DFT results

The (010) surface of NiYb [Pnma] (5.8 Å film) was studied in HISS+SOC (remark: doubtful: the gap is so narrow that the bands may be crossed or inverted), where its computed band gap equals 0.1 eV.
Within SevenNet-l3i5 (machine-learned potential), Al_Sn in Ti₅Ga₂Sn [Fmmm, No. 69] (1 in 4) is found to have a substitution energy of 0.2 eV.
Within r2SCAN meta-GGA, B_S (site 1 of 2) in Sc₈P₃S₄O [R-3m, No. 166] (1 in 8) is found to have a density of states within about 0.4 eV of the Fermi level of 0.352 states/eV per atom.
NdIr₂Ge₂ [P4/nmm, No. 129] was studied in DFT (PBEsol), where its volume equals 18 Å³ per atom.
the (100) LaNi₄Zn₂ surface [I4/mmm, No. 139] (9.3 Å film) was studied in HSE03, where its density of states within about 0.2 eV of the Fermi level equals 0.473 states/eV per atom.
Within HSE06 hybrid DFT, the (001) LaCoBC surface [P4/nmm, No. 129] (7.7 Å film) (remark: doubtful: the cells may be in different spin or electronic states, so their differences needn't come from the stated change) is found to have a density of states within about 0.2 eV of the Fermi level of 0.105 states/eV per atom, a spin polarisation near the Fermi level of -15.32 % and a largest spin moment on one atom of 1.361 μB.
the (001) Pb₃S₂Br₂ surface [C2/m, No. 12] (7.6 Å film) was studied in DFT-LDA (remark: doubtful: it includes the strain energy of another functional's geometry), where its surface energy equals 0.1 J/m².
the (100) BaMnFeAs₂ surface [I-4m2, No. 119] (7.9 Å film) was studied in r2SCAN meta-GGA, where its work function equals 3.7 eV.
Within r2SCAN+D3(BJ)-ATM, the (110) Ga₂NP surface [Pmc2₁, No. 26] (12.1 Å film) is found to have a surface energy of 0.9 J/m².
Within DFT (PBEsol), BaSr3Pd [Pm-3m] is found to have a density of states within about 0.4 eV of the Fermi level of 0.856 states/eV per atom, a shear modulus (Hill average) of 10.95 GPa, a Young's modulus (Hill average) of 27.80 GPa, an elastic constant C11 of 37.93 GPa, an elastic constant C12 of 11.21 GPa and an elastic constant C44 of 9.58 GPa.
Within MS0, La_Zr in ZrV₂O₇ [Pa-3, No. 205] (1 in 4) (remark: doubtful: it includes the strain energy of another functional's geometry) is found to have a substitution energy of 2.7 eV.
Within r2SCAN meta-GGA, Hg_In in Au₄InSn₂ [Pbam, No. 55] (1 in 4) is found to have a lattice constant a of 7.600 Å, a lattice constant b of 10.34 Å, a lattice constant c of 4.051 Å, a mean distance from the doped site to its 6 nearest neighbours of 2.872 Å and a change in volume per atom of -0.246 %.
Neutral V_Rh in YRhPtSi₂ [I-4m2, No. 119] (25-atom cell) was studied in HSE06 hybrid DFT, where its density of states within about 0.4 eV of the Fermi level equals 0.352 states/eV per atom.
Within rev-vdW-DF2, HfW₃C₄ [P-1, No. 2] is found to have a density of states within about 0.4 eV of the Fermi level of 0.351 states/eV per atom.
In substituting for Ga in Mg6ZnGa [Amm2] (1 in 8) was studied in r2SCAN meta-GGA, where its density of states within about 0.4 eV of the Fermi level equals 0.352 states/eV per atom.
Pb_Sn (site 2 of 3) in CaNb₆Sn₆ [P6/mmm, No. 191] (1 in 18) was studied in rev-vdW-DF2 (remark: doubtful: it includes the strain energy of another functional's geometry), where its substitution energy equals 0.6 eV.
WMoC [P-3m1, No. 164] was studied in DFT-LDA, where its density of states within about 0.2 eV of the Fermi level equals 0.490 states/eV per atom.
Within optB88-vdW, the (110) TaAs₂ surface [I4/mmm, No. 139] (9.6 Å film) (remark: doubtful: it includes the strain energy of another functional's geometry) is found to have a surface energy of 0.8 J/m².
Within r2SCAN meta-GGA, a neutral vanadium interstitial in MgMnVP₂O₈F₂ [P-1, No. 2] (30-atom cell, from the pure elements) is found to have a defect formation energy of -2.8 eV.
FrLuSe₂ [R-3m, No. 166] was studied in r2SCAN meta-GGA, where its mean electron mass equals 0.42 electron masses.
Within r2SCAN+rVV10, the (100) NbW₂ surface [Cmmm, No. 65] (9.6 Å film) is found to have a work function of 4.3 eV.
P substituting for Se (site 3 of 3) in Mg3Zn5S5Se3 [Pm] (1 in 6) was studied in r2SCAN meta-GGA, where its substitution energy equals 2.4 eV.
Within DFT-LDA, Hg₂SeS [P2₁/m, No. 11] (remark: doubtful) is found to have a hole mass (harmonic mean over directions) of 0.696 m_e.
the (010) Ga₅P₃As₂ surface [Imm2, No. 44] (9.8 Å film) was studied in r2SCAN meta-GGA, where its surface energy equals 0.7 J/m².